Calculated properties

Within RPBE//rev-vdW-DF2, the reaction Si2* → 2 Si* on Si-terminated NiSi2(111) (remark: an adsorbate's atoms are at most weakly bonded to each other) is found to have an activation barrier from the adsorbed reactant of 0.06 eV.
the reaction CH3C(O)2CHC(CH3)O* → acac* + O* on Ru(0001) (acac: acetylacetonate) was studied in rev-vdW-DF2 (remark: this method missed its lab check), where its activation barrier from the adsorbed reactant equals 0.20 eV.
Within rev-vdW-DF2, the reaction W((CH3)3CN)2(CH3NCH2)(N(CH3)2)* → W((CH3)3CN)2(N(CH3)2)* + CH3NCH2* on Si-terminated tetragonal WSi2(112) (remark: this method missed its lab check; the barrier may be too low, as DFT didn't follow the whole path) is found to have an activation barrier from the adsorbed reactant of 0.46 eV.
the surface reaction CHCHCHC_ads → CCHCHC_ads + H_ads on single-crystal Rh(211) was studied in r²SCAN+rVV10//rev-vdW-DF2 (remark: the same calculation in rev-vdW-DF2 missed its lab check; the slab's lower magnetic state isn't used), where its activation barrier from the adsorbed reactant equals 0.77 eV.
Within rev-vdW-DF2, the reaction Al(acac)(CH3)2* → Al(CH3)2* + acac* on Mo(110) (acac: acetylacetonate) (remark: this method missed its lab check) is found to have an activation barrier from the adsorbed reactant of 0.40 eV and an energy of the transition state relative to the gas-phase reactant of -2.58 eV.
the reaction CoCl* → Co* + Cl* on Si-terminated CoSi2(111) precovered with 16.1 Si per nm² (1.12 nm² of surface per periodic cell) was studied in RPBE//rev-vdW-DF2, where its activation barrier from the adsorbed reactant equals 0.37 eV, its reverse activation barrier from the separately adsorbed products equals 0.33 eV and its energy of the transition state less that on the clean surface, both relative to the gas equals 0.17 eV.
the reaction H2* → 2 H* on Si-terminated C54-TiSi2(111) precovered with 8.8 Si per nm² (1.36 nm² of surface per periodic cell) was studied in r²SCAN+rVV10//rev-vdW-DF2 (remark: the same calculation in rev-vdW-DF2 missed its lab check on clean surfaces' barriers; DFT didn't follow the whole path), where its activation barrier from the adsorbed reactant equals 0.83 eV, its reverse activation barrier from the separately adsorbed products equals 1.41 eV and its energy of the transition state relative to the gas-phase reactant equals 0.78 eV.
the reaction CH2NC(CH3)NC* → CHNC(CH3)NC* + H* on Ir(111) was studied in r²SCAN+rVV10//rev-vdW-DF2 (remark: the same calculation in rev-vdW-DF2 missed its lab check), where its activation barrier from the adsorbed reactant equals 0.44 eV.
Within rev-vdW-DF2, Ti(NH2)I2* → Ti(NH2)I* + I* on N/Ti-terminated TiN(100) (remark: this method missed its lab check; the top lies below the separated reactants or products) is found to have an activation barrier from the adsorbed reactant of 0.56 eV.
SiHF(a) → SiH(a) + F(a) on the Si-terminated (112) face of the tetragonal polymorph of MoSi2 was studied in RPBE//rev-vdW-DF2 (remark: the surface itself rearranges), where its activation barrier from the adsorbed reactant equals 0.59 eV.
Within rev-vdW-DF2, AlCl* → Al* + Cl* on RhAl(110) (Al/Rh termination) (remark: this method missed its lab check) is found to have an activation barrier from the adsorbed reactant of 0.94 eV and an energy of the transition state relative to the gas-phase reactant of -2.09 eV.
Within optB88-vdW//rev-vdW-DF2, Al(CH3)ClF* → Al(CH3)F* + Cl* on the Al-terminated Al3Ta(110) surface (remark: the same calculation in rev-vdW-DF2 missed its lab check) is found to have an activation barrier from the adsorbed reactant of 0.54 eV and an energy of the transition state relative to the gas-phase reactant of -1.51 eV.
Within optB88-vdW//rev-vdW-DF2, the elementary step RuO3(OH)* + * → RuO3* + OH* on Al-terminated RuAl(100) (remark: the same calculation in rev-vdW-DF2 missed its lab check) is found to have an activation barrier from the adsorbed reactant of 0.33 eV.
Within optB88-vdW//rev-vdW-DF2, H loss from adsorbed CH2CH to give CH2C* and H* on β-Mo2N(001) with Mo/N termination (remark: the same calculation in rev-vdW-DF2 missed its lab check) is found to have an activation barrier from the adsorbed reactant of 0.13 eV.
Within rev-vdW-DF2, AlF3(ads) → AlF2(ads) + F(ads) on Al-terminated γ-TiAl(110) (remark: this method missed its lab check) is found to have an activation barrier from the adsorbed reactant of 0.71 eV and an energy of the transition state relative to the gas-phase reactant of -1.47 eV.
Within optB88-vdW//rev-vdW-DF2, CH3CH* dissociation to CH3* and CH* on the mixed Ni/Si termination of NiSi(010) (b < a < c setting) (remark: the same calculation in rev-vdW-DF2 missed its lab check; the surface itself rearranges) is found to have an activation barrier from the adsorbed reactant of 1.72 eV.